Within DFT (r2SCAN), Co$_{0.75}$Hf$_{0.15}$B$_{0.1}$ glass (remark: a learned potential made the glass) is found to have a density (d) of 10.15 g cm⁻³, a mean number of nearest neighbours of 12.1, an average bond distance of 2.547 angstrom and a formation energy relative to the pure elements of -0.0493 eV per atom.

Al$_{0.48}$Hf$_{0.28}$Si$_{0.24}$O$_{1.76}$ glass was studied in DFT (r2SCAN) (remark: a learned potential made the glass), where its static k value equals 8.98.

amorphous Al61Si39 oxynitride with 13% N was studied in a learned potential, where its mass per unit volume equals 2.749 g cm⁻³, its atomic density equals 81.79 atoms/nm³ and its cation coordination number (average) equals 4.218.

Co$_{0.72}$B$_{0.28}$ glass was studied in DFT (r2SCAN) (remark: a learned potential made the glass), where its density (d) equals 8.157 g cm⁻³, its mean number of nearest neighbours equals 12.1, its average bond distance equals 2.365 angstrom and its formation energy relative to the pure elements equals -0.00339 eV per atom.

Te$_{0.62}$As$_{0.27}$Ge$_{0.06}$Ga$_{0.05}$ glass was studied in hybrid DFT (HSE06) (remark: a learned potential made the glass), where its theoretical band gap (tail states excluded) equals 1.32 eV.

Within DFT (r2SCAN), Hf$_{0.48}$Zr$_{0.29}$Si$_{0.16}$Al$_{0.07}$O$_{1.97}$ glass (remark: a learned potential made the glass) is found to have a static k value of 16.1.

Within r2SCAN+rVV10, antimony-tellurium glass (60 at.% Sb and 40 at.% Te) (remark: a learned potential made the glass) is found to have a density (d) of 6.004 g cm⁻³, an E-modulus of 24.0 GPa, a mean number of nearest neighbours of 2.79, an average bond distance of 2.904 angstrom and a formation energy relative to the pure elements of 0.0497 eV per atom.

Within r2SCAN+rVV10, Hf$_{0.76}$Ta$_{0.19}$Zr$_{0.05}$O$_{x}$ glass (remark: a learned potential made the glass) is found to have a density (d) of 9.092 g cm⁻³, an E-modulus of 139 GPa, an avg. CN of cations of 6.39, an average bond distance of 2.087 angstrom and a formation energy relative to the pure elements of -3.58 eV per atom.

Within r2SCAN with HSE06's shift, non-crystalline 35.1In$_2$O$_3$-48.6SnO$_2$-16.2GeO$_2$ (mol%) (remark: a learned potential made the glass) is found to have a refractive index at a wavelength of 633 nm of 2.063.

Within r2SCAN with HSE06's shift, amorphous Sn71W16Zn13 oxide (remark: a learned potential made the glass) is found to have a theoretical Tauc gap of 2.97 eV and a refractive index at a wavelength of 633 nm of 2.077.

Within r2SCAN with HSE06's shift, amorphous Ta38Zr32Hf30 oxide (remark: a learned potential made the glass) is found to have a theoretical Tauc gap of 4.85 eV and a refractive index at a wavelength of 633 nm of 2.147.

aluminum silicon zirconium oxynitride glass (Al$_{0.5}$Si$_{0.45}$Zr$_{0.05}$O$_{1.006}$N$_{0.496}$) was studied in r2SCAN+rVV10 (remark: a learned potential made the glass), where its density (d) equals 3.061 g cm⁻³, its E-modulus equals 163 GPa, its avg. CN of cations equals 4.33, its average bond distance equals 1.796 angstrom and its formation energy relative to the pure elements equals -2.42 eV per atom.